Computed values

4H-SiC (P6₃mc), Al-on-C substitution (Al_C), 4H polytype, hexagonal (h) C site, charge +3, 2 unpaired electrons, Al relaxed off the site, like an interstitial beside a vacancy / HSE06 (remark: its small supercell probably lowers the symmetry; from a small supercell, whose images affect the defect strongly) / interatomic distance from Al to each of its 3 nearest C among the neighbours of Al and of its original site 2.04 Å / k_stretch(Al–C) for the 3 nearest C neighbouring Al or its starting site 5.7 eV/Å² / interatomic distance from Al to each of its 3 nearest Si among the neighbours of Al and of its original site 2.25 Å / k_stretch(Al–Si) for the 3 nearest Si neighbouring Al or its starting site 12.1 eV/Å² / distance r(Al–Si) to the 4th nearest Si (counting atoms neighbouring Al or its site before relaxation) 3.56 Å / Al–Si stretching force constant for the 4th nearest Si among the neighbors of Al and of its initial site 0.6 eV/Å²